nitrogen substituting for oxygen near the interface of amorphous SiO₂ on amorphous InGaZnO₄, interface 1, depth 3.0 Å into a-InGaZnO₄, CN(Ga) = 1, CN(In) = 1, CN(Zn) = 2 by HSE06 (remark: one site in one model; a metastable level; includes a wider rearrangement of the stack; not converged with the cell's size; its depth differs with its charge; this method missed its lab check; includes rebonding) => vertical level above valence band of amorphous InGaZnO4 (charge +2 to +1) 3.36 eV, relaxation energy after the vertical transition (charge +2 to +1) 2.12 eV, mass-weighted displacement ΔQ between the charge states (+2/+1) 21.4 amu^½ Å